Simulation summary

Q: What does r2SCAN give for the S_{Br} defect in BiBrSr₄Te₂ (I4/mmm) (1 in every 4 substituted)?
A: The a is 6.663 Å, the lattice parameter c is 13.35 Å, the average distance from the dopant site to its 6 nearest neighbors is 3.142 Å and the change in cell volume per atom is -1.364 %.

Task: estimate the r2SCAN result for PtCu₃ intermetallic (C2/m).
Answer: a 5.259 Å, b-axis length 5.259 Å and lattice parameter c 7.695 Å

Q: What does r2SCAN give for Sc2Pd2Ag (P4/mbm)?
A: The a is 7.412 Å and the lattice parameter c is 3.350 Å.

Task: estimate the r2SCAN result for Zr₃Co₂Ga₄ intermetallic (P6̄).
Answer: a 6.621 Å and lattice parameter c 3.798 Å

Q: What does HSE06+D3 give for H₂ILa (P3̄m1)?
A: The a is 4.086 Å, the lattice parameter c is 11.54 Å, the density ρ is 5.332 g cm⁻³, the mean nearest-neighbour (NN) spacing is 2.594 Å and the mean layer spacing is 11.54 Å.

Task: estimate the r2SCAN result for Ba₃CaF₈ (barium calcium fluoride) (I4/mmm).
Answer: a 6.015 Å and lattice parameter c 11.97 Å

Q: What does HSE06 give for the As_{N} defect (site 1 of 2) in orthorhombic MgN₂Si (Pna2₁) (1 in every 16 substituted)?
A: The a is 5.278 Å, the b-axis length is 6.594 Å, the lattice parameter c is 5.115 Å, the average distance from the dopant site to its 2 nearest neighbors is 2.197 Å and the change in cell volume per atom is 5.265 %.

Q: What does r2SCAN give for the Cd_{In} defect in InGa₃Sb₄ (indium gallium antimonide) (P3m1) (1 in every 4 substituted)?
A: The a is 4.373 Å, the lattice parameter c is 14.60 Å, the average distance from the dopant site to its 4 nearest neighbors is 2.760 Å and the change in cell volume per atom is -1.055 %.

Q: What does r2SCAN give for Mg substituting for Ag (12-fold site) in LaAg8Zn4 (I4/mmm) (12.5% Mg)?
A: The a is 9.450 Å, the lattice parameter c is 5.208 Å, the average distance from the dopant site to its 12 nearest neighbors is 2.937 Å and the change in cell volume per atom is 0.851 %.

Task: estimate the r2SCAN result for Ag₃CuIn₈ intermetallic (P422).
Answer: a 6.836 Å and lattice parameter c 5.561 Å

Q: What does r2SCAN give for the Ga_{B} defect (site 3 of 3) in Hf₂B₃ (hafnium boride) (Cmcm) (1 in every 30 substituted)?
A: The a is 3.499 Å, the b-axis length is 20.23 Å, the lattice parameter c is 3.191 Å, the average distance from the dopant site to its 2 nearest neighbors is 2.086 Å and the change in cell volume per atom is 1.920 %.

Task: estimate the r2SCAN result for the Bi_{Pt} defect in cooperite (PtS) (1 in every 16 substituted).
Answer: a 3.536 Å, lattice parameter c 6.175 Å, average distance from the dopant site to its 4 nearest neighbors 2.681 Å and change in cell volume per atom 3.335 %

Q: What does r2SCAN give for Sc substituting for Y (next to 7 Pd) in Y4Pd3Cu (Pmm2) (1 in 16)?
A: The a is 3.737 Å, the b-axis length is 4.510 Å, the lattice parameter c is 10.42 Å, the average distance from the dopant site to its 7 nearest neighbors is 2.911 Å and the change in cell volume per atom is -1.065 %.

Task: estimate the r2SCAN result for CuAl₇ intermetallic (P4/mmm).
Answer: a 3.945 Å and lattice parameter c 7.857 Å

Q: What does PBEsol give for a thin film exposing the (110) face of GdAl intermetallic (ca. 8 Å thick)?
A: The a is 3.583 Å, the b-axis length is 5.067 Å, the mean nearest-neighbour (NN) spacing is 3.101 Å and the height difference Δz between the highest and lowest atoms is 5.192 Å.

Task: estimate the r2SCAN result for As substituting for Te (site 2 of 2) in Ge7S2Se3Te2 (Cm) (1 in 6).
Answer: a 7.775 Å, b-axis length 3.898 Å, lattice parameter c 22.57 Å, average distance from the dopant site to its 6 nearest neighbors 2.838 Å and change in cell volume per atom -0.927 %

Q: What does HSE06 give for AgNO₃ (P2₁2₁2)?
A: The a is 4.025 Å, the b-axis length is 6.683 Å, the lattice parameter c is 5.220 Å, the density ρ is 4.018 g cm⁻³, the mean nearest-neighbour (NN) spacing is 1.487 Å and the average nearest-neighbor distance around Ag (CN = 6) is 2.520 Å.
Measurements on AgNO3 (Pbca) find a density of 4.35 g/cm³ (298 K).

Task: estimate the r2SCAN result for the Mn_{Cr} defect in CrPt₇ intermetallic (Fm3̄m) (1 in every 4 substituted).
Answer: a 7.853 Å, average distance from the dopant site to its 12 nearest neighbors 2.783 Å and change in cell volume per atom 0.099 %

Task: estimate the r2SCAN result for Zr₄PtCu intermetallic (I422).
Answer: a 6.682 Å, lattice parameter c 5.280 Å, density ρ 8.785 g cm⁻³, mean nearest-neighbour (NN) spacing 2.773 Å and shortest interatomic distance 2.640 Å

Task: estimate the r2SCAN result for HfCuAl₅ intermetallic (P4/mmm).
Answer: a 4.122 Å and lattice parameter c 6.760 Å

Q: What does PBEsol give for S substituting for P in Na2PSe3 (Cmce) (1 in 4)?
A: The a is 11.60 Å, the b-axis length is 13.16 Å, the lattice parameter c is 7.926 Å, the average distance from the dopant site to its 4 nearest neighbors is 2.359 Å and the change in cell volume per atom is -0.869 %.

Task: estimate the r2SCAN result for the Ag_{Mg} defect in chalcopyrite GeMgP₂ (doped with 25% silver).
Answer: a 5.794 Å, lattice parameter c 10.39 Å, average distance from the dopant site to its 4 nearest neighbors 2.494 Å and change in cell volume per atom -1.131 %

Task: estimate the r2SCAN result for a 2D slab of SbScSe₂Te.
Answer: a 4.002 Å, b-axis length 10.85 Å and height difference Δz between the highest and lowest atoms 6.950 Å

Task: estimate the r2SCAN result for the Si_{Al} defect (next to 6 Cu) in TiCu₇Al₅ intermetallic (C2) (1 in every 10 substituted).
Answer: a 9.651 Å, b-axis length 8.441 Å, lattice parameter c 4.856 Å, average distance from the dopant site to its 6 nearest neighbors 2.423 Å and change in cell volume per atom -0.764 %

Task: estimate the r2SCAN result for the Te_{P} defect (site 1 of 5) in BeP₂ (beryllium phosphide) (C2/c) (1 in every 16 substituted).
Answer: a 10.15 Å, b-axis length 10.16 Å, lattice parameter c 8.005 Å, average distance from the dopant site to its 4 nearest neighbors 2.460 Å and change in cell volume per atom 3.475 %

Q: What does r2SCAN give for In4GaNAs4 (I-4)?
A: The a is 9.126 Å and the lattice parameter c is 5.810 Å.

Task: estimate the PBEsol result for the Ge_{Si} defect (next to 3 Fe and 6 Ti) in TiFeSi (titanium iron silicide) (P6̄2m) (1 in every 9 substituted).
Answer: a 6.351 Å, lattice parameter c 3.269 Å, average distance from the dopant site to its 9 nearest neighbors 2.516 Å and change in cell volume per atom 0.558 %

Q: What does r2SCAN give for In₄HgSe₃ (indium mercury selenide) (Pmn2₁)?
A: The a is 9.186 Å, the b-axis length is 8.120 Å, the lattice parameter c is 7.070 Å, the density ρ is 5.648 g cm⁻³, the mean nearest-neighbour (NN) spacing is 2.721 Å and the shortest interatomic distance is 2.694 Å.

Q: What does HSE06 give for B₂C₂Sr (I4/mcm)?
A: The a is 5.384 Å, the lattice parameter c is 8.164 Å, the density ρ is 3.740 g cm⁻³, the mean nearest-neighbour (NN) spacing is 1.806 Å and the average nearest-neighbor distance around Sr (CN = 16) is 2.896 Å.

Q: What does r2SCAN give for the Ge_{Al} defect (site 4 of 6) in Co₇Al₁₂ intermetallic (P1̄) (1 in every 24 substituted)?
A: The a is 4.664 Å, the b-axis length is 6.292 Å, the lattice parameter c is 8.636 Å, the average distance from the dopant site to its 5 nearest neighbors is 2.412 Å and the change in cell volume per atom is 0.003 %.

Q: What does r2SCAN give for Be substituting for Ga (next to 3 As and 1 P) in InGa3PAs3 (Pmm2) (1 in 12)?
A: The a is 4.020 Å, the b-axis length is 8.027 Å, the lattice parameter c is 5.709 Å, the average distance from the dopant site to its 4 nearest neighbors is 2.278 Å and the change in cell volume per atom is -1.777 %.

Task: estimate the r2SCAN result for the Zn_{Cu} defect in CuAlTe₂ (copper aluminum telluride) (I4̄2d) (1 in every 8 substituted).
Answer: a 6.090 Å, lattice parameter c 11.98 Å, average distance from the dopant site to its 4 nearest neighbors 2.657 Å and change in cell volume per atom 1.374 %